| formula | system | theory | remark | result |
|---|---|---|---|---|
| Mo(PhEt)2 adsorbed on Mo(111) | PhEt: ethylbenzene | detailed balance with unit sticking on optB88-vdW//rev-vdW-DF2 | the same calculation in rev-vdW-DF2 missed its lab check on binding energies; some starts fell apart, so it may be short-lived | log10 of the desorption rate constant in s⁻¹ at 200 °C -5.9; log10 of the desorption rate constant in s⁻¹ at 300 °C -1.8; log10 of the desorption rate constant in s⁻¹ at 400 °C 1.1 |
| a-InGaZnO (In:Ga:Zn = 1:3:2) | O atom (bonded to 1 In, 1 Ga and 2 Zn; 2.92 Å from the defect) at interstitial H (charge -1; as H on metal; nearest metals Zn at 1.7 Å, In at 1.8 Å, Ga at 2.8 Å, In at 3.2 Å and Zn at 3.2 Å) | DFT-r2SCAN | such values missed their lab check; a learned potential made the glass; the structure isn't a minimum in HSE06; usually not the lowest form at this charge | ¹⁷O quadrupole coupling C_Q (eQV_zz/h) -3.54 MHz; quadrupolar asymmetry parameter ηQ 0.61 |